Computed values

Hf2SSe2Te (#156), neutral selenium vacancy (site 1 of 2), 24-atom cell, chemical potentials of the pure elements by revPBE+SOC (remark: doubtful: it includes the strain energy of another functional's geometry) => formation energy 3.3 eV
MgBeO2 (#156) by SevenNet-l3i5 (machine-learned potential) => formation energy -2.5 eV/atom
ordered Ge0.125Si0.875 (#156), neutral silicon vacancy (site 3 of 7), 32-atom simulation cell, Ge-rich chemical potentials by DFT (PBEsol) (remark: doubtful: the cell, or its vacuum, may be too small for this result) => formation energy 2.6 eV
GaAlS3 (C2/m) by DFT (PBE) => formation energy -0.8 eV/atom
B2 CoAl (Pm-3m), Sn substituting for Al, 1 in 16 by MACE-MPA-0 (machine-learned potential) => substitution energy 1.8 eV
IrPdSi2 (#31), zinc atom occupying a palladium lattice site, with 25% zinc by r2SCAN meta-GGA => density of states within about 0.4 eV of the Fermi level 0.271 states/eV per atom
zinc-blende BeS (#216), (110) facet, d_slab = 15.5 Å by DFT (PBEsol) => electron affinity 3.8 eV
LiMgFe4O8 (#216) by PBE+U (remark: not the ground state) => density of states within about 0.4 eV of the Fermi level 0.273 states/eV per atom, spin polarisation near the Fermi level 99.99 %, largest spin moment on one atom 4.069 μB
vacancy-ordered double perovskite Rb2SnBr6 (#225), (111) facet, d_slab = 18.4 Å by r2SCAN meta-GGA => ionization energy 6.6 eV
Ti4NbN5 (#87), (100) facet, d_slab = 6.8 Å by DFT (PBE) => surface energy 1.7 J/m2
Ta2SiS2 (#166) by PBE+D3(BJ) => volume 18 Å³/atom
ScNbC2 (R-3m) by PET-OMAD-S (machine-learned potential) => formation energy -0.7 eV/atom
PdCd3 (Pm-3m), neutral Cd interstitial, 32-atom cell, Pd-rich by r2SCAN meta-GGA => formation energy 2.8 eV
InGaSeTe (#160), ultrathin sheet, N = 2 layers by PBE+D3(BJ) => calculated band gap 0.3 eV
YScInN3 (#11) by DFT (PBE) => lattice constant a 4.742 Å, lattice constant b 4.749 Å, lattice constant c 7.423 Å
GaAlN2 (Pmn21), (100) surface, 6.3 Å film by HSE06@PBE => electron affinity 3.3 eV
monoclinic KO3Cl, (010) facet, d_slab = 11.2 Å by DFT (PBEsol) => electron affinity 1.6 eV
W2MoGeSi5 (Cm), neutral Ge-on-Si antisite (next to 1 Mo, 5 Si and 4 W), 27-atom cell by r2SCAN meta-GGA => mean outward shift of the defect site's first shell of neighbours 0.022 Å, largest shift of a host atom 0.031 Å
Ga2AlSb3 (#44), (100) facet, d_slab = 6.5 Å by r2SCAN meta-GGA => ionization energy 4.9 eV
Sc3BIn (#166) by DFT (PBEsol) => lattice constant a 6.561 Å, lattice constant c 8.027 Å
InSb (Pmmn), (010) surface, 17.5 Å film by MACE-MPA-0 (machine-learned potential) => surface energy 0.3 J/m2
orthorhombic GeSe, ultrathin sheet, N = 4 layers by rev-vdW-DF2 (remark: doubtful) => cleavage energy 0.5 J/m2
GaAlInN3 (#156), (11-20) facet, d_slab = 4.6 Å by DFT (PBEsol) => work function 4.7 eV
γ-TiAl, (110) facet, d_slab = 12.0 Å by r2SCAN meta-GGA => surface energy 1.8 J/m2
BaSeS3 (#11), (001) facet, d_slab = 20.4 Å by DFT (PBEsol) => electron affinity 4.0 eV
SnBiSbTe4 (#160) by rev-vdW-DF2 (remark: doubtful: the gap is so narrow that the bands may be inverted) => mean electron effective mass 0.10 m_e
FeNiB2 (#38), (010) facet, d_slab = 7.1 Å by DFT (PBEsol) => net magnetic moment 0.3 μB/atom
HfWZr4Ti2N8 (#139) by DFT (PBE) => volume 11 Å³/atom
ordered ZnSe0.5S0.5 (#115) by MS2 (remark: doubtful: it includes the strain energy of another functional's geometry) => energy of mixing from ZnS and ZnSe in the F-43m structure 9.024 meV/atom
SnCuO2 (P4/nmm), (100) surface, 7.7 Å film by PET-OMAD-S (machine-learned potential) => surface energy 0.5 J/m2
In3Al2As4P (P1) by PBEsol+D3(BJ) => hole mass (harmonic mean over directions) 0.112 m_e
Li4AgCuSb2 (#160), (11-20) facet, d_slab = 9.2 Å by DFT (PBE) => ionization energy 3.5 eV